Calculated properties

Q: What does HSE06 on r2SCAN+rVV10 geometries give for vacancy-compensated La-doped HfO2 in the antipolar Pbca structure, 6.25% La on cation sites, 1.56% V_O on O sites (unstressed, disorder represented by a single Hf30La2O63 quasirandom cell) (remark: not checked against measurements)?
A: The computed energy gap (counting any defect levels) is 5.16 eV.

Task: estimate the ωB97M-V//ωB97X-D3(BJ) result for the appearance of Cl⁺ from gaseous TeO2Cl2 under electron impact (co-products: TeO2Cl + 2 e⁻) (remark: not checked against measurements).
Answer: thermochemical threshold Eth(0 K) 15.18 eV

Q: What does LDA give for RP-phase Ca3Ti2O7 ((001) film at -2% biaxial strain, space group Cmc21, the ideal Ruddlesden-Popper cell's axes a ≤ b) (remark: the same calculation in r2SCAN+rVV10 missed its lab check; the cell is polar, so this may be a frozen ferroelectric's response; r2SCAN+rVV10 missed a lab check of how strain shifts anatase's soft mode)?
A: The a-axis soft-mode frequency is 118 cm-1, the polar soft-mode frequency ωSM along b is 118 cm-1, the frequency of the soft mode polarized along c is 229 cm-1, the soft-mode dielectric strength normalised to the sum over all polar phonons (E ∥ a) is 0.13, the b-axis soft-mode contribution normalized to the b-axis ionic dielectric constant is 0.13 and the fraction of the c-axis ionic permittivity due to the soft mode is 0.14.

Q: What does ωB97M-V/SMD//B3LYP-D4 give for the oxidation of the Ga–P bond in the GaP cluster model GaCl2(H2O)-PH2 by Br2 in aqueous solution (3 additional explicit water molecules, 1 M etchant, stepwise oxidation) (remark: this method missed its lab check; in ωB97M-V/SMD it lies below a neighboring minimum, so is no barrier from that side; includes the metal's uptake of water; the metal may hold too few waters)?
A: The ΔG of TS2 vs. separated reactants (Ga–P cleavage, 25 °C) is -147.8 kJ/mol.

Q: What does transition-state theory on r2SCAN+rVV10 give for bis(ethylbenzene)molybdenum adsorbed on a full inhibitor layer of butylphosphonic acid (bound by BuPO3H2 + OH* → PC4H10O3* + H2O; 5.4 per nm²), less one molecule per cell, on amorphous Al2O3 with 7.2 OH per nm² (1.11 nm² cell, gas at 10 Pa) (remark: not checked against measurements; crowded by its periodic images; one patch of a glass that a learned potential made; the reference layer relaxed to a lower form; the slab has a lower form; with estimated vibrations)?
A: The log10(θ) at adsorption-desorption equilibrium for the intact molecule, 250 °C, reactions ignored is -6.9.

Q: What does LDA + Kubo-Greenwood on PBEsol geometries give for amorphous Cu80P20 (a-Cu80P20) (melt-quenched, static structure) (remark: the same calculation in r2SCAN missed its lab check on glasses; a learned potential made the glass)?
A: The residual (temperature-independent) part of the resistivity is 141 μΩ cm.

Task: estimate the transition-state theory on RPBE//r2SCAN+rVV10 result for the etch step (*O)2Si(CH3)2 + HCl(g) → (*O)2SiCl(CH3) + CH4(g) (HCl replacing CH3) on a-SiO2 with a surface Si-CH3 concentration of 4.1 × 10¹⁴ cm⁻² (site: Si, initial bonds: O 1.64 Å, O 1.65 Å, C 1.84 Å, C 1.85 Å, bond broken: 1.84 Å, cell area: 1.45 nm²) (remark: r2SCAN+rVV10 missed its lab check on barriers; may include the release of crowding strain; one patch of a glass that a learned potential made; one site of one small amorphous model).
Answer: log10 reaction rate (s⁻¹ per free site, from gas, 1 Torr, 25 °C) -33.0, log10 reaction rate (s⁻¹ per free site, from gas, 1 Torr, 250 °C) -17.8 and log10 reaction rate (s⁻¹ per free site, from gas, 1 Torr, 600 °C) -9.7

Task: estimate the r2SCAN on HSE06 geometries result for a vacancy of B next to a vacancy of N in BN (F-43m) (charge +1, spin 1/2, about Cs symmetry, nucleus: N with 3 B at 1.52 Å, with the most spin).
Answer: e²Qq/h (¹⁴N) 1.98 MHz and N↑ − N↓ in the atom's Voronoi cell 0.584 electrons

Q: What does r2SCAN+rVV10 give for AlHMe2 adsorbed on bare W(110) (molecular adsorbate, areal density 0.88 nm⁻²) (remark: at best metastable, as a reacted form is lower in r2SCAN+rVV10)?
A: The closest bonding distance of adsorbate Al to surface W is 2.68 angstrom, the closest bonding distance of adsorbate C to surface W is 2.37 angstrom, the closest bonding distance of adsorbate H to surface W is 1.81 angstrom, the largest change in d(Al–H) from the free to the adsorbed molecule is 0.199 angstrom, the largest change in d(Al–C) from the free to the adsorbed molecule is 0.146 angstrom and the largest change in d(C–H) from the free to the adsorbed molecule is 0.028 angstrom.

Q: What does scalar-relativistic MP2 give for an isolated pair of neutral Mg and Ru atoms (lowest electronic state found, relative to the separate atoms) (remark: not checked against measurements)?
A: The potential energy of interaction with the atoms 0.25 Å apart is 5978.7 eV, the potential energy of interaction with the atoms 0.3 Å apart is 3900.4 eV, the potential energy of interaction with the atoms 0.35 Å apart is 2690.6 eV, the potential energy of interaction with the atoms 0.4 Å apart is 1935.5 eV, the potential energy of interaction with the atoms 0.45 Å apart is 1408.2 eV and the potential energy of interaction with the atoms 0.5 Å apart is 1025.3 eV.

Task: estimate the HSE06 on r2SCAN+rVV10 geometries result for the ilmenite modification of AgNbO3 (unstressed R-3 structure) (remark: not checked against measurements; the ilmenite-type cell's phonons weren't tested).
Answer: computed energy gap 4.01 eV

Q: What does transition-state theory on HSE06-D3(BJ)//r2SCAN+rVV10 give for Mo(CO)6 adsorbed on amorphous InGaZnO4 surface with an OH density of 6.9 nm⁻² (1.16 nm² supercell, gas pressure 10 Pa) (remark: not checked against measurements; one patch of a glass that a learned potential made; the slab has a lower form)?
A: The log10(θ) at adsorption-desorption equilibrium for the intact molecule, 250 °C, reactions ignored is -5.8.

Task: estimate the HSE06 result for a H–vacancy defect pair (H_{i}–V_{As}) in zincblende gallium arsenide (charge +1, spin 1/2, about Cs symmetry, nucleus: As with 4 Ga at 2.44 to 2.46 Å, 2.46 Å from the atom with the most spin) (remark: this charge is never the stable one; the isotropic part lacks core polarization; in a test radical the isotropic part was over 25% off the all-electron value).
Answer: A_iso(⁷⁵As) 120 MHz and ⁷⁵As dipolar hyperfine coupling A_dip (A∥ = A_iso + 2A_dip) 22.5 MHz

Q: What does HSE06-D3(BJ)//r2SCAN+rVV10 give for the reaction N-H* + Hf(OiPr)4 → N-Hf(OiPr)3* + iPrOH (Hf(OiPr)4 = tetraisopropoxohafnium) at a full inhibitor layer of acetylacetone (enol) (bound by Hacac + NH2* → C5H7O2* + NH3; 3.4 per nm²) on amorphous Si3N4 film surface with NH2 and NH site densities of 4.3 and 4.3 nm⁻², respectively (supercell area of 1.16 nm²) (remark: not checked against measurements; from a constrained structure, not a true saddle; its edge-sharing tetrahedra may be unusually reactive; one patch of a glass that a learned potential made; the slab has a lower form)?
A: The transition-state energy referenced to the reactants at infinite separation is 4.48 eV and the shift of the transition-state energy by the inhibitor, inhibited less uninhibited surface, each at its best site is 5.70 eV.

Q: What does r2SCAN+rVV10//rev-vdW-DF2 give for the reaction Ru(CH2CHCHCH2)(PhEt)(g) + 4 NH3(g) → Ru(s) + PhEt(g) + 4 HCN(g) + 7 H2(g) (PhEt: ethylbenzene) (remark: this method missed its lab check, putting depositions too far uphill)?
A: The ΔEel for the reaction is 8.31 eV, the ΔG at 200 °C with each gas at 1 bar is 2.15 eV, the ΔG at 300 °C with each gas at 1 bar is 1.20 eV and the ΔG at 400 °C with each gas at 1 bar is 0.23 eV.

Task: estimate the ωB97M-V//ωB97X-D3(BJ) result for gaseous IrCp(CO)(OH2) (name: aqua(carbonyl)(cyclopentadienyl)iridium) (remark: not checked against measurements).
Answer: IE_v 6.43 eV, adiabatic ionization potential 6.16 eV, EA_vert 0.01 eV, adiabatic electron affinity (anion is a weakly bound complex of fragments) 1.22 eV and VDE of the anion (dissociated into weakly bound fragments) 2.17 eV